DFT results

r²SCAN+rVV10 predicts that a (100)-oriented surface of TaVO4 (I-4m2) (5.8 Å film) (remark: doubtful: it includes the strain energy of another functional's geometry) has an E_surf of 1.42 J/m^2. BLYP predicts that a (001)-oriented surface of NaCl-type ScC (18.5 Å film) (remark: doubtful: it includes the strain energy of another functional's geometry) has an E_surf of 1.10 J/m^2. vdW-DF-cx gives the (010) surface of TiGeO4 (Cmmm) (16.3 Å film) (remark: doubtful: it includes the strain energy of another functional's geometry) an E_surf of 1.26 J/m^2. DFT-PBE predicts that a (100)-oriented surface of alpha-cristobalite SiO2 (P4_32_12) (5.1 Å film) has an E_surf of 0.62 J/m^2. Experimentally, SiO2 (phase not stated) has a mean surface energy of 0.307 J/m² (silica). PET-OMat-S (machine-learned potential) predicts that a (11-20)-oriented surface of MoLiC2 (R-3m) (4.6 Å film) has an E_surf of 1.46 J/m^2. BLYP gives the (100) surface of RuSeTe (Pmn21) (9.9 Å film) (remark: doubtful: it includes the strain energy of another functional's geometry) an E_surf of 0.74 J/m^2. DFT-PBE predicts that a (001)-oriented surface of MnP-type WP (12.5 Å film) (remark: doubtful: it includes the strain energy of another functional's geometry) has an E_surf of 2.17 J/m^2. DFT-PBE gives a (010)-oriented surface of Mo2W (Fmmm) (6.7 Å film) an E_surf of 3.01 J/m^2. DFT (LDA) predicts that a (11-20)-oriented surface of ordered CdS0.5Se0.5 (P3m1) (6.4 Å film) (remark: doubtful: it includes the strain energy of another functional's geometry) has an E_surf of 0.48 J/m^2. AM05 predicts that the (110) surface of Cu (Fm-3m) (7.6 Å film) (remark: doubtful: it includes the strain energy of another functional's geometry) has an E_surf of 1.91 J/m^2. Measurements on Cu (Fm-3m) find a mean surface energy of 1.67 J/m² (solid-vapour, used for boundary data at 1065 C). vdW-DF-C09 gives the (100) surface of NiSi (Pmmn) (8.9 Å film) (remark: doubtful: it includes the strain energy of another functional's geometry) an E_surf of 2.11 J/m^2. rigid-ion Morse (force field) predicts that the (001) surface of MgSiO3 (Pnma) (7.2 Å film) has an E_surf of 1.85 J/m^2.